formula & symmetry & system & method & remark & result \\
\hline
In2O3 in the amorphous phase & - & O atom (bonded to 4 In; to 3 In without the defect; 3.40 Å from the defect) at an O vacancy with one H 3.8 Å away (charge -1; as H on metal; the missing O was bonded to 3 In; the metals nearest to the vacant site are In at 1.8 Å, In at 1.9 Å, In at 2.2 Å, In at 3.5 Å and In at 3.5 Å) & r²SCAN & not checked against measurements; a learned potential made the glass; it may ionize in a larger cell; metals trap two of the electrons, and in HSE06 such forms are almost never as stable as charge +1; without the cell's charged background, about 0.2 eV higher per unit of positive charge; with the core hole its sign may differ & initial-state O 1s core-level binding energy shift relative to the O average in the defect-free film 0.06 eV; initial-state chemical shift of the O 1s XPS binding energy from the same atom's defect-free value -0.06 eV \\
Mo3Si & Pm-3n & Cr on Si's site & r²SCAN & - & q_Bader(Cr) 0.37 e; Cr magnetic moment 2.47 μ_B; Ω_rel 2.5 Å3; minimum Cr-Mo distance 2.74 angstrom \\
In on Al's site near the interface of amorphous Al2O3 on amorphous In3GaZn2O8 & - & 2.3 Å into the amorphous Al2O3 from interface 1, at a site bonded to 4 O, Fermi level at the VBM of amorphous In3GaZn2O8, against tetragonal In and fcc Al & HISS & one site in one model; a hybrid's energy for a metal is a doubtful reference; not checked against measurements & defect formation energy E_f for q = 0 4.61 eV \\
diamond (carbon) & - & hydrogen interstitial complexed with a substitutional sulfur atom, charge 0, Cs symmetry, local vibrational mode: the highest of 3, mainly a stretch of S-H & r²SCAN & - & kinetic energy distribution (KED) fraction for the H atom in the defect 0.98; mode kinetic energy fraction on S at 1.28 Å from the defect's H 0.02; displacement angle θ relative to ⟨111⟩ (defect H) 1 ° \\
breaking of the Zr-O bond in a cluster model of ZrO2, Zr(OH)3-OZr(OH)3, on reaction with H2PO4⁻ in the aqueous phase & - & 3 extra explicit H2O, [etchant] = 1 M, incoming ligand coordinates to the metal first & ωB97M-V/C-PCM//B3LYP-D4 & this method missed its lab check; includes the metal's uptake of water; the metal may hold too few waters; forms with a further bridge, which can be much lower, were left out & complexation free energy at 25 °C (reactant complex minus separated reactants) -119.9 kJ/mol; free energy of TS1 (Zr–O formation with H transfer) relative to the isolated reactants at 25 °C -107.6 kJ/mol; ΔG of the second intermediate vs. separated reactants (bond intact, new ligand other than H2O on the metal, 25 °C) -118.5 kJ/mol; free energy at 25 °C of the third activated complex (cleavage of the Zr-O bond) with the separated reactants taken as zero -106.2 kJ/mol; relative free energy of the product complex (PC) at 25 °C, with the sum of the isolated reactants set to zero -134.4 kJ/mol \\
an O vacancy near the interface of amorphous HfO2 on amorphous In2O3 & - & 5.0 Å into the amorphous In2O3 from interface 1, at a site bonded to 4 In & HSE & one site in one model & net spin magnetic moment in charge state 0 0.00 μ_B; R_min(In-In) across the vacancy (charge 0) 3.05 angstrom \\
clean InN(0001)-2×2 with In adatoms & - & reaction CH4(g) → CH3* + H* (dissociative adsorption; CH3 goes to the In rest atom and H to the In adatom) at an adatom and the nearest rest atom (bare In and bare In), 1.30 nm² cell & RPBE//r2SCAN+rVV10 & not checked against measurements; its electronic state is in doubt; the path was followed in a higher electronic state & energy of reaction, from isolated reactants to product 0.30 eV \\
hydroxylated (0001) surface of hexagonal La2O3 with 10.0 OH groups per nm² & - & C atom (bonded to O and 2 C) of intact adsorbed hexafluoroacetylacetone (enol), adsorption density 0.83 nm⁻² & HSE06 ΔSCF on r2SCAN+rVV10 geometries & its lab check passed, but had no case like this; one of several forms of this termination; the surface is metastable, as it has a lower form; a bond of the surface opens; a little less sure, as it converged slowly & C 1s BE (vs. E_vac of the adsorbate-free surface, one-point calibration to experiment) 290.48 eV \\
β-Si3N4(0001) with 6.0 NH2 and 6.0 NH per nm² & - & reaction N-Ta(NtBu)(NEt2)2* + NH3 + NH3 → N-Ta(NtBu)(NH2)(NEt2)* + HNEt2 + NH3 (co-reactant's ligand exchange; following N-H* + Ta(NtBu)(NEt2)3 → N-Ta(NtBu)(NEt2)2* + HNEt2; the grafted Ta is bonded to one NH of the surface), 1.50 nm² cell & HSE06-D3(BJ)//r2SCAN+rVV10 & not checked against measurements & coadsorption energy of the two molecules before reaction (negative when bound) -0.82 eV; energy of the separated products relative to the separated reactants 0.20 eV; energy of the separated products relative to the separated reactants for the best site identified 0.13 eV; reaction energy from isolated reactants to adsorbed products (before desorption) -0.16 eV; energy of desorption of both gaseous products 0.35 eV \\
gas-phase reaction Al(CH3CH(CH3)O)(CH3)2 + SiF(OSiH3)3 → Al(CH3CH(CH3)O)(CH3)F + Si(CH3)(OSiH3)3 & - & second reactant: a molecular model of a fluoride; surface modeled: silica & r2SCAN-D4//ωB97X-D3(BJ) & not checked against measurements; a lower saddle may exist & H(TS) − H(separated reactants) at 298 K on the singlet (S = 0) surface 37.3 kJ/mol \\
amorphous In-Ga-Zn-O (In:Ga:Zn = 2:1:1) & - & Zn atom (neighbours O at 1.90, 1.92 and 2.15 Å; H at 1.70 Å; nearest metal In at 2.88 Å; 1.7 Å from the defect) at an O vacancy holding one H (charge -1; as H on metal; the missing O was bonded to 3 In and 1 Zn; nearest metals Zn at 1.7 Å, In at 1.9 Å, In at 2.0 Å, In at 2.4 Å and Ga at 3.7 Å) & r2SCAN ΔSCF & not checked against measurements; a learned potential made the glass; it may ionize in a larger cell; metals trap two of the electrons, and in HSE06 such forms are almost never as stable as charge +1; without the cell's charged background, about 0.2 eV higher per unit of positive charge & ΔE_B(Zn 2p) with respect to the pristine-film Zn average 0.01 eV \\
reaction Mo((CH3)3CN)2* → Mo((CH3)3CN)* + (CH3)3CN* on Si-terminated Mo5Si3(110) & - & - & r2SCAN+rVV10//rev-vdW-DF2 & this method puts whole depositions too far uphill & reaction energy with each species adsorbed separately -0.27 eV \\